Calculations on As<sub>Se</sub> (site 2 of 5) in trigonal S<sub>3</sub>Se<sub>5</sub>Sn<sub>2</sub>Zr<sub>2</sub> [P3m1] (site fraction 1/20) with optB86b-vdW (remark: doubtful: it includes the strain energy of another functional's geometry) yield a substitution energy of 1.91 eV. With PET-OMAD-S (machine-learned potential), we obtain for Al<sub>In</sub> in tetragonal BaCu<sub>2</sub>InS<sub>4</sub> [I-42m] (site fraction 1/4) a substitution energy of -1.33 eV. Calculations on Cd<sub>In</sub> in weberite-type Ag<sub>2</sub>F<sub>7</sub>InMg (site fraction 1/4) with HSE06 (remark: doubtful: it includes the strain energy of another functional's geometry) yield a substitution energy of 3.27 eV. Calculations on As<sub>V</sub> (12-fold site) in tetragonal B<sub>2</sub>V<sub>3</sub> [P4/mbm] (site fraction 1/18) with PBEsol yield a substitution energy of 1.57 eV. Calculations on S<sub>Se</sub> (site 1 of 3) in wurtz-stannite Cu<sub>2</sub>MgSe<sub>4</sub>Si (site fraction 1/16) with HSE06 yield a substitution energy of -0.31 eV. With r²SCAN+D3(BJ)-ATM, we obtain for Sn<sub>Ga</sub> (site 1 of 2) in orthorhombic Al<sub>3</sub>Ga<sub>4</sub>P<sub>7</sub> [Imm2] (site fraction 1/8) a substitution energy of 2.00 eV. With PET-OMat-S (machine-learned potential), we obtain for Pb<sub>In</sub> in rhombohedral As<sub>3</sub>Ga<sub>3</sub>InP [R3m] (site fraction 1/4) a substitution energy of 1.08 eV. With r²SCAN+rVV10, we obtain for Sr<sub>Ba</sub> in tetragonal BaLaMgO<sub>6</sub>Ru [I-4] (site fraction 1/4) (remark: not the ground state) a substitution energy of -0.25 eV. With LDA, we obtain for W<sub>Fe</sub> in L10 FeNi [P4/mmm] (site fraction 1/16) (remark: doubtful: it includes the strain energy of another functional's geometry) a substitution energy of -0.12 eV. With PBEsol, we obtain for Si<sub>In</sub> (site 2 of 2) in orthorhombic AlIn<sub>4</sub>Sb<sub>5</sub> [F222] (site fraction 1/12) (remark: doubtful) a substitution energy of 1.20 eV. With PET-OMat-S (machine-learned potential), we obtain for Sn<sub>Ga</sub> in tetragonal AlAs<sub>4</sub>GaIn<sub>2</sub> [I-42m] (site fraction 1/5) a substitution energy of 0.61 eV. With r²SCAN+rVV10, we obtain for Al substituting for Si in SiTe [R-3m] (1 in 14) a substitution energy of -0.76 eV.